Computed values

With MACE-MPA-0 (machine-learned potential), we obtain for ZrMoN<sub>2</sub> [R-3m] a lowest zone-center optical phonon frequency (negative if imaginary) of -128.3 cm^-1.
Calculations on HfSiC<sub>2</sub> [P6<sub>3</sub>mc] with PBEsol (remark: without LO-TO splitting) yield a highest Γ-point phonon frequency of 835 cm^-1.